First-principles data

a NbAu₂Zn₃(110) slab (space group P4/mmm, No. 123) (8.1 Å thick film) was studied in r2SCAN+SOC, where its theoretical band gap equals 0.00 eV.